According to r²SCAN, Al substituting for In near the a-HfO2/a-In3GaZn2O8 interface (in the amorphous In3GaZn2O8, 1.5 Å away from interface 1) (remark: one site in one model; a metastable level in HSE06; the glass itself may hold the carrier; includes a wider rearrangement of the stack; the same calculation in HSE06 missed its lab check) has a (+2/+1) charge transition level above the VBM of amorphous In3GaZn2O8 of 0.07 eV.
At the HISS level, Al replacing In, plus added H, near the interface of an amorphous Al2O3 layer on amorphous In3GaZn2O8 (in the amorphous In3GaZn2O8, 2.3 Å away from interface 1) (remark: one site in one model; a metastable level in HSE06; the glass itself may hold the carrier; the same calculation in HSE06 missed its lab check) shows a (0/-1) charge transition level above the VBM of amorphous In3GaZn2O8 of 2.91 eV.